Al6TiSc (Fm-3m, no. 225) by TM -> average DOS within approximately ±0.4 eV of the Fermi level 0.418 states/eV per atom, mixing energy relative to TiAl3 and ScAl3 in the Pm-3m structure 6.385 meV atom⁻¹
Co2RhNi3Cd6 (Immm), on the lattice of Co2RhNi3Zn6 by PBEsol -> average DOS within approximately ±0.4 eV of the Fermi level 0.618 states/eV per atom
Ru6YP4 (P-6m2, no. 187) by HSE06 -> average DOS within approximately ±0.4 eV of the Fermi level 0.318 states/eV per atom
Ti2CO (P-3m1, no. 164), in the unit cell of Ti2CN by LDA -> average DOS within approximately ±0.4 eV of the Fermi level 0.459 states/eV per atom
PdPt2B (Imma, no. 74) by PBEsol -> average DOS within approximately ±0.4 eV of the Fermi level 0.535 states/eV per atom, Hill shear modulus 48.39 GPa, Young's modulus (Voigt–Reuss–Hill average) 135.3 GPa, ν (Hill average) 0.398, polycrystalline longitudinal sound velocity 4.217 km/s, transverse wave speed cT in a polycrystalline solid 1.739 km/s
InHf3N4 (Pm-3m, no. 221) by r2SCAN+SOC -> average DOS within approximately ±0.4 eV of the Fermi level 0.261 states/eV per atom
HgSbP (Cm, no. 8) by optB88-vdW -> average DOS within approximately ±0.4 eV of the Fermi level 0.171 states/eV per atom
Ba2Cu3O5 (Cmmm) by HISS+SOC -> average DOS within approximately ±0.4 eV of the Fermi level 0.207 states/eV per atom